DFT results

Calculations on Ta$_{2}$W$_{3}$Mo$_{2}$ (R$\bar{3}$m, rhombohedral) (under biaxial strain of +1% in the (0001) plane) with EAM (force field) yield an energy relative to the unstrained structure of 4.575 meV atom⁻¹ and an average in-plane stress (tensile positive) of 4.447 GPa.